With r2SCAN meta-GGA, we obtain for the (12-32) face of Mg2 Rh3 Si1 (R-3m, rhombohedral) a workfunction of 4.28 eV. Calculations on ordered PbSe0.75S0.25 (P4/mmm, tetragonal) with r2SCAN+rVV10 yield a modulus of elasticity in shear of 31 GPa and an elastic modulus of 78 GPa. With ab initio molecular dynamics (r2SCAN, at a learned potential's melting point), we obtain for Ir2 Sc1 Sn2 (Pmmn, orthorhombic) a volume per atom of the crystalline phase at the predicted melting temperature (DFT-MD) of 20.14 Å3/atom. With r2SCAN meta-GGA, we obtain for the (010) face of S3 Ti2 (C2/m, monoclinic) a workfunction of 4.59 eV. Calculations on Ag2PdP2O7 (C2/c) with HSE06 hybrid DFT yield a computed band-gap energy of 3.21 eV. Calculations on the (310) surface of Pr12Ni6Tl (Im-3) (no spin) with r2SCAN meta-GGA yield a surface energy σ of 1.02 J m⁻². With r2SCAN meta-GGA, we obtain for Ba1 Pd5 Si2 (Immm, orthorhombic) a V/N of 18.1 Å3/atom. With r2SCAN+rVV10, we obtain for urea (CH4ON2) a density of 1.43 g cm⁻³, an energy relative to the most stable decomposition products of 2 meV/atom and a cohesive energy of 4.26 eV per atom.